Simulation summary

TaAlO4 (No. 13) / r2SCAN / ρ_calc: 7.50 g cm⁻³ / energy above the convex hull of competing phases: 9 meV/atom / cohesive energy: 7.00 eV atom⁻¹; vs experiment: TaAlO4 (alumotantite, Pbcn): density 7.47 g/cm³
WSiO5 (No. 85) / r2SCAN / ρ_calc: 5.77 g cm⁻³ / energy above the convex hull of competing phases: 25 meV/atom / cohesive energy: 6.43 eV atom⁻¹
Ga4Sb3As (I-42m) / r2SCAN / ρ_calc: 5.49 g cm⁻³ / energy above the convex hull of competing phases: 15 meV/atom / cohesive energy: 3.01 eV atom⁻¹
HgMg4S5 (No. 160) / r2SCAN+rVV10 / ρ_calc: 3.29 g cm⁻³ / energy above the convex hull of competing phases: 61 meV/atom / cohesive energy: 3.69 eV atom⁻¹
AlAg3Sc4 (No. 123) / r2SCAN / ρ_calc: 5.56 g cm⁻³ / energy above the convex hull of competing phases: 1 meV/atom / cohesive energy: 3.86 eV atom⁻¹ / electronic DOS g(EF): 0.66 per eV per atom
Ti2N (No. 162) / r2SCAN / ρ_calc: 4.99 g cm⁻³ / energy above the convex hull of competing phases: 66 meV/atom / cohesive energy: 6.11 eV atom⁻¹ / electronic DOS g(EF): 0.70 per eV per atom; vs experiment: Ti2N (P42/mnm): density 4.913 g/cm³ (X-ray density)
Fe4NdB4 (No. 86) / r2SCAN / ρ_calc: 6.98 g cm⁻³ / energy above the convex hull of competing phases: 47 meV/atom / electronic DOS g(EF): 0.42 per eV per atom
Ga2Co5Tc (No. 139) / r2SCAN / ρ_calc: 9.25 g cm⁻³ / energy above the convex hull of competing phases: 98 meV/atom / cohesive energy: 4.47 eV atom⁻¹ / electronic DOS g(EF): 0.51 per eV per atom
N6SO2 (No. 15) / r2SCAN+rVV10 / ρ_calc: 1.94 g cm⁻³ / energy above the convex hull of competing phases: 554 meV/atom / cohesive energy: 4.00 eV atom⁻¹
AlN / r2SCAN / ρ_calc: 3.27 g cm⁻³ / energy above the convex hull of competing phases: -1602 meV/atom; vs experiment: density 3.26 g/cm³ (hexagonal, theoretical)
CdIn3AsTe4 (P1) / r2SCAN+rVV10 / ρ_calc: 5.72 g cm⁻³ / energy above the convex hull of competing phases: 7 meV/atom / cohesive energy: 2.92 eV atom⁻¹
Nb25S48 (No. 8) / r2SCAN+rVV10 / ρ_calc: 4.55 g cm⁻³ / energy above the convex hull of competing phases: -1 meV/atom / cohesive energy: 5.59 eV atom⁻¹ / electronic DOS g(EF): 0.25 per eV per atom
HfMnCuSe4 (No. 74) / r2SCAN / ρ_calc: 6.56 g cm⁻³ / energy above the convex hull of competing phases: 22 meV/atom / cohesive energy: 4.35 eV atom⁻¹ / electronic DOS g(EF): 0.29 per eV per atom
KP3O8 (No. 62) / r2SCAN / ρ_calc: 2.34 g cm⁻³ / energy above the convex hull of competing phases: 16 meV/atom / cohesive energy: 5.06 eV atom⁻¹
VTa11Ca8O38 (No. 3), NM calculation / r2SCANh / ρ_calc: 6.28 g cm⁻³
Cd2Mg4N (No. 141) / r2SCAN / ρ_calc: 4.51 g cm⁻³ / cohesive energy: 2.30 eV atom⁻¹ / electronic DOS g(EF): 0.286 per eV per atom
Hf4CaN6 (No. 12) / r2SCAN / ρ_calc: 9.23 g cm⁻³ / energy above the convex hull of competing phases: 33 meV/atom / cohesive energy: 6.95 eV atom⁻¹
La6BiO12 (R-3) / r2SCAN / ρ_calc: 6.51 g cm⁻³ / energy above the convex hull of competing phases: 36 meV/atom / cohesive energy: 6.28 eV atom⁻¹ / electronic DOS g(EF): 0.51 per eV per atom
NbO2F (No. 9) / r2SCAN+rVV10 / ρ_calc: 4.34 g cm⁻³ / energy above the convex hull of competing phases: 31 meV/atom / cohesive energy: 6.39 eV atom⁻¹; vs experiment: NbO2F (Pm-3m): density 4 g/cm³
Fe6SiB2 (Immm) / r2SCAN / ρ_calc: 7.11 g cm⁻³ / energy above the convex hull of competing phases: 73 meV/atom / cohesive energy: 5.19 eV atom⁻¹ / electronic DOS g(EF): 0.62 per eV per atom
La5IrPb2 (Pbam) / r2SCAN+rVV10 / ρ_calc: 8.38 g cm⁻³ / energy above the convex hull of competing phases: -31 meV/atom / cohesive energy: 5.14 eV atom⁻¹ / electronic DOS g(EF): 0.91 per eV per atom
TlAs3O8 (P-3) / r2SCAN / ρ_calc: 5.26 g cm⁻³ / energy above the convex hull of competing phases: 13 meV/atom / cohesive energy: 4.01 eV atom⁻¹
AgZr2 (No. 139) / r2SCAN / ρ_calc: 7.54 g cm⁻³ / energy above the convex hull of competing phases: -16 meV/atom / cohesive energy: 4.85 eV atom⁻¹ / electronic DOS g(EF): 0.53 per eV per atom
MoIn2O6 (No. 150) / r2SCAN / ρ_calc: 6.37 g cm⁻³ / cohesive energy: 4.95 eV atom⁻¹